- MoV₄TiO₉ (01-12) in P-3: RPBE ΔE_H (RPBE) 0.03 eV
- chalcopyrite SnMnAs₂ (101): RPBE ΔE_H (RPBE) -0.11 eV, RPBE E_ad(OH) -0.36 eV, RPBE-calculated ΔE_ads(H) − ΔE_ads(OH) 0.25 eV
- Y13HfGe7Se7 in R3, (3-1-24) surface: RPBE ΔE_H (RPBE) 0.01 eV
- Pb₂Ni₅Ti (001) in I4/mmm: RPBE ΔE_H (RPBE) -0.27 eV
- IrRh₅Se₈ (100) in P2: RPBE ΔE_H (RPBE) -0.25 eV, ΔE_S (RPBE) -0.73 eV, RPBE adsorption energy difference E_ads(H) − E_ads(S) 0.48 eV
- ScRh2Si2 in I4/mmm, (001) surface: RPBE ΔE_H (RPBE) -0.26 eV
- LiSi₈As₃ (001) in P2₁/m: RPBE ΔE_H (RPBE) 0.49 eV
- RhSrGe₃ (131) in Cmmm: RPBE ΔE_H (RPBE) -0.16 eV
- GaCo₂Ge (10-2) in P2₁: RPBE ΔE_H (RPBE) -0.41 eV
- V₂₄Si₂₄SbAs₂₂Te (001) in P4mm, slab: large: RPBE ΔE_H (RPBE) -0.03 eV, RPBE E_ad(OH) 0.29 eV, RPBE-calculated ΔE_ads(H) − ΔE_ads(OH) -0.32 eV
- BiPb₆La (111) in Fm-3m, slab: large: RPBE ΔE_H (RPBE) 0.42 eV, RPBE E_ad(CO) -0.49 eV, RPBE-calculated ΔE_ads(H) − ΔE_ads(CO) 0.91 eV
- Zr₃Rh₄Te₄ in I-42m: RPBE (remark: −0.69 eV on another face) ΔE_H (RPBE) -0.29 eV
- Au₁₁Cu₅Pt₂Pd₂ (001) in C2/m, slab: large: RPBE ΔE_H (RPBE) 0.22 eV, ΔE_O (RPBE) 2.10 eV, RPBE adsorption energy difference E_ads(H) − E_ads(O) -1.88 eV
- SrMgSi in P4/nmm, (001) surface, slab: large: RPBE ΔE_H (RPBE) 0.30 eV, RPBE E_ad(CO) -0.34 eV, RPBE-calculated ΔE_ads(H) − ΔE_ads(CO) 0.64 eV
- Co₄NiAgS₈ (100) in F-43m: RPBE ΔE_H (RPBE) -0.10 eV, RPBE E_ad(OH) 1.03 eV, RPBE-calculated ΔE_ads(H) − ΔE_ads(OH) -1.13 eV
- Zn₈K₁₆OTe₁₅ (010) in Pmn2₁: RPBE (remark: relaxed again to a volume 13% larger than its try's) ΔE_H (RPBE) 1.34 eV